Simulation summary

Compound, Case, Method, Remark, Result
neutral O atom interacting with a neutral Se atom in vacuum, "zero of energy at infinitely separated atoms, lowest electronic state obtained", scalar-relativistic CCSD(T), not checked against measurements, potential energy of interaction with the atoms 0.15 Å apart 9131.4 eV; potential energy of interaction with the atoms 0.2 Å apart 5239.9 eV; potential energy of interaction with the atoms 0.25 Å apart 3358.9 eV; potential energy of interaction with the atoms 0.3 Å apart 2249.0 eV; potential energy of interaction with the atoms 0.35 Å apart 1526.5 eV; potential energy of interaction with the atoms 0.4 Å apart 1065.0 eV
atomic Br adsorbed on a free monolayer of MoS2, coverage 0.72 per nm², r²SCAN+rVV10, -, "distortion energy of the surface on adsorption 0.01 eV; interaction term of the adsorption energy, with adsorbate and surface in their deformed geometries -0.73 eV; non-local dispersion part of the adsorption energy -0.15 eV; ZPE change on adsorption 0.01 eV"
gaseous AlCl2(Me-amd), "name: dichloro(N,N'-dimethylacetamidinato)aluminium", ωB97M-V//ωB97X-D3(BJ), not checked against measurements, ionisation energy (vertical) 8.68 eV; adiabatic IE 8.33 eV
diamond-cubic germanium, "Si_Ge–Fᵢ, at the measured lattice, charge -1, atom: Ge with 1 Si at 2.41 Å, 3 Ge at 2.43 to 2.48 Å and 1 F at 2.74 Å, 2.4 Å from the defect", r²SCAN ΔSCF, such values missed their lab check; one k-point can split like atoms by about 0.3 eV, Ge 2p core-level binding energy shift from the defect-free crystal -0.41 eV; initial-state term of ΔE_B(Ge 2p) (defective minus perfect crystal) -0.40 eV; final-state term of the Ge 2p CLS (referenced to the defect-free bulk) -0.01 eV